When the Heusler ScPt$_{2}$In (110) surface (slab thickness = 9.2 Å) is calculated with BLYP, the density of states N(E) averaged over approximately E$_{F}$ ± 0.2 eV is 0.439 states/eV per atom.
We ran HSE06 on the tetragonal AgCuIn$_{2}$S$_{4}$ (100) surface (space group I-42m) (slab thickness = 14.1 Å) and found that its calculated lowest direct bandgap is 1.295 eV.